DFT results

* additional Br atom in a-Ti₃₇Al₂₇C₃₆, zero-point energy omitted, average of the model structures: RPBE on rescaled r2SCAN geometries (remark: not checked against measurements; a most stable site has a host atom moved to another place, and a lower one may have been missed; a site's energy may be too low, if the glass itself settled; the chain of hops may not join up in DFT; the glass itself settled at a site, which makes this unsure; for H in metallic glasses such barriers are mostly above the measured ones; a learned potential made the glass) activation energy for diffusion Q_d 3.08 eV
* additional C atom in a-Ta₅₀Si₂₀N₃₀, in one cell, at the highest saddle of the easiest endless path, with nearby atoms Si 1.89, Si 1.90, Ta 2.12, Ta 2.17, Ta 2.34 Å away, without zero-point energy: PBEsol on rescaled r2SCAN geometries (remark: not checked against measurements; a most stable site has a host atom moved to another place, and a lower one may have been missed; for H in metallic glasses such barriers are mostly above the measured ones; a learned potential made the glass) activation energy for diffusion Q_d 2.60 eV
* additional C atom in a-W₆₄B₂₀N₁₆, zero-point energy omitted, average of the model structures: r2SCAN (remark: not checked against measurements; a cell of the glass isn't fully settled; the settled glass's own saddles weren't calculated, which makes the barrier unsure; an unconverged hop may be higher; a site's energy may be too low, if the glass itself settled; a most stable site has a host atom moved to another place, and a lower one may have been missed; for H in metallic glasses such barriers are mostly above the measured ones; a learned potential made the glass) activation energy for diffusion Q_d 2.73 eV
* additional N atom in a-W₂C, zero-point energy omitted, average of the model structures: RPBE on rescaled r2SCAN geometries (remark: not checked against measurements; a most stable site has a host atom moved to another place, and a lower one may have been missed; the chain of hops may not join up in DFT; for H in metallic glasses such barriers are mostly above the measured ones; a learned potential made the glass) activation energy for diffusion Q_d 2.53 eV
* additional O atom in a-Ni₅₀Ta₅₀, single periodic cell, highest barrier point of the easiest cell-spanning diffusion path, surrounded by Ni at 1.87 Å and three Ta at 2.01, 2.05, 2.12 Å, static energies without ZPE: r2SCAN (remark: not checked against measurements; the glass itself settled at a site, which makes this unsure; a most stable site has a host atom moved to another place, and a lower one may have been missed; for H in metallic glasses such barriers are mostly above the measured ones; a learned potential made the glass) activation energy for diffusion Q_d 2.34 eV
* additional He atom in a-Ti₃₅Si₂₂N₄₃, in one cell, at the highest saddle of the easiest endless path, with nearby atoms N 1.99, Ti 1.99, N 2.03, Ti 2.30, Ti 2.43 Å away, without zero-point energy: PBEsol on rescaled r2SCAN geometries (remark: not checked against measurements; the glass itself settled at a site, which makes this unsure; a most stable site has a host atom moved to another place, and a lower one may have been missed; for H in metallic glasses such barriers are mostly above the measured ones; a learned potential made the glass) activation energy for diffusion Q_d 2.01 eV
* additional Cl atom in a-Ta₄N₅, in one cell, at the highest saddle of the easiest endless path, with nearby atoms Ta 2.47, N 2.53, N 2.55, Ta 2.55, N 2.58, Ta 2.60, Ta 2.78, N 2.81, Ta 2.81, Ta 2.96 Å away, without zero-point energy: RPBE on rescaled r2SCAN geometries (remark: not checked against measurements; a most stable site has a host atom moved to another place, and a lower one may have been missed; an unconverged hop may be higher; for H in metallic glasses such barriers are mostly above the measured ones; a learned potential made the glass) activation energy for diffusion Q_d 3.34 eV
* additional C atom in a-W₂N, in one cell, at the highest saddle of the easiest endless path, with nearby atoms W 1.97, W 2.05, W 2.13, W 2.13, W 2.13 Å away, without zero-point energy: PBEsol on rescaled r2SCAN geometries (remark: not checked against measurements; the glass itself settled at a site, which makes this unsure; a most stable site has a host atom moved to another place, and a lower one may have been missed; for H in metallic glasses such barriers are mostly above the measured ones; a learned potential made the glass) activation energy for diffusion Q_d 3.09 eV
* an extra N atom in amorphous Ta50N32O18, in one cell, at the highest saddle of the easiest endless path, with nearby atoms Ta 2.01, Ta 2.02, Ta 2.10 Å away, without zero-point energy: RPBE on rescaled r2SCAN geometries (remark: not checked against measurements; a cell of the glass isn't fully settled; the settled glass's own saddles weren't calculated, which makes the barrier unsure; a most stable site has a host atom moved to another place, and a lower one may have been missed; exchange with the host's own atoms wasn't searched, and may be easier; for H in metallic glasses such barriers are mostly above the measured ones; a learned potential made the glass) activation energy for diffusion Q_d 2.33 eV
* additional C atom in a-Ta₄N, zero-point energy omitted, average of the model structures: PBEsol on rescaled r2SCAN geometries (remark: not checked against measurements; a cell of the glass isn't fully settled; the settled glass's own saddles weren't calculated, which makes the barrier unsure; a most stable site has a host atom moved to another place, and a lower one may have been missed; the glass itself settled at a site, which makes this unsure; for H in metallic glasses such barriers are mostly above the measured ones; a learned potential made the glass) activation energy for diffusion Q_d 2.51 eV
* additional Cl atom in a-Ta₅₀Si₂₀N₃₀, in one cell, at the highest saddle of the easiest endless path, with nearby atoms Ta 2.50, Si 2.54, Ta 2.54, N 2.56, Si 2.60, Ta 2.62, N 2.65 Å away, without zero-point energy: r2SCAN (remark: not checked against measurements; a site's energy may be too low, if the glass itself settled; a most stable site has a host atom moved to another place, and a lower one may have been missed; the chain of hops may not join up in DFT; for H in metallic glasses such barriers are mostly above the measured ones; a learned potential made the glass) activation energy for diffusion Q_d 2.97 eV
* additional He atom in a-Ta₃₆Si₁₄N₅₀, zero-point energy omitted, average of the model structures: PBEsol on rescaled r2SCAN geometries (remark: not checked against measurements; a cell of the glass isn't fully settled; the settled glass's own saddles weren't calculated, which makes the barrier unsure; the glass itself settled at a site, which makes this unsure; a most stable site has a host atom moved to another place, and a lower one may have been missed; for H in metallic glasses such barriers are mostly above the measured ones; a learned potential made the glass) activation energy for diffusion Q_d 2.49 eV
* an extra O atom in amorphous Ta50C25N25, in one cell, at the highest saddle of the easiest endless path, with nearby atoms Ta 1.92, Ta 2.01, Ta 2.09 Å away, without zero-point energy: r2SCAN (remark: not checked against measurements; a saddle's energy may be too low, if the glass itself settled; a most stable site has a host atom moved to another place, and a lower one may have been missed; for H in metallic glasses such barriers are mostly above the measured ones; a learned potential made the glass) activation energy for diffusion Q_d 2.93 eV